Simulation summary

Crystal, Symmetry, System, Method, Remark, Result
SnGe3Se3Te, "Pm, No. 6", strained +3.38% in shear between [010] and [100], r2SCAN+rVV10, -, average distance from each atom to its closest neighbor 2.619 angstrom; shortest Sn–neighbor distance in the first coordination shell 2.786 angstrom; d_max from Sn to its first coordination shell 2.917 angstrom
Pd5AuIn4, P4/mmm, +2% biaxial strain in the (100) plane, PBEsol+DMFT, -, largest long-lived d-shell local moment in the paramagnetic state 0.013 μB; largest unscreened (instantaneous) d-shell local moment 0.632 μB; QP mass enhancement 1.006
CdGa2S2Se2, "P1, No. 1", -, GGA-PBEsol, -, ΘD (elastic) 244.7 K
FeTi2Ga2, P4/mbm, -, rSCAN, doubtful: it includes the strain energy of another functional's geometry, enthalpy of formation -0.4 eV per atom
La2Cr2C3, "C2/m, No. 12", in the La2Mo2C3 lattice, vdW-DF2, -, N(E) within ~0.2 eV of EF 0.872 states/eV per atom
NaMgYI6, "P312, No. 149", in the NaMgBiI6 lattice, DD-r2SCANH, -, computed minimum direct band gap 4.883 eV
TiMo2Co, "Imm2, No. 44", spin-parallel state, LDA, -, N(E) within ~0.4 eV of EF 1.094 states/eV per atom; degree of spin polarisation around EF -6.59 %; highest spin magnetic moment among all atomic sites 0.848 μB
Ni2Cu4SnBi7, "Pm, No. 6", -, TPSS, -, N(E) within ~0.4 eV of EF 0.444 states/eV per atom
Sn6SiC, "P3m1, No. 156", -, LDA, -, N(E) within ~0.2 eV of EF 0.224 states/eV per atom
Al5N3O3, "Pmm2, No. 25", -, r²SCAN, doubtful, mh* (harmonic average over directions) 2.470 mₑ
Zn2Al2Te5, "P-3m1, No. 164", -, rev-vdW-DF2, -, enthalpy of formation -0.3 eV per atom
CsKIn2F6, "R3, No. 146", +2.4% isotropic strain within the (10-10) plane, r²SCAN, doubtful, mh* (harmonic average over directions) 1.824 mₑ
CeCoSb2, "P4/nmm, No. 129", -, PET-OMat-S (machine-learned potential), -, average volume per atom 23 Å^3/atom
Be2Hg2Se3Te, Cm, -, PET-OMat-S (machine-learned potential), -, average volume per atom 25 Å^3/atom
laitakarite (Bi4Se3), "R-3m, No. 166", uniaxial strain ∥ [0001]: +1.2%, r2SCAN+D3(BJ), -, ΔE vs. the undeformed cell 0.332 meV atom⁻¹; σ_uniaxial (tensile > 0) 0.284 GPa
ZrNi7, "P-6m2, No. 187", in the TaNi7 lattice, r²SCAN, -, total magnetic moment per atom 0.2 μB per atom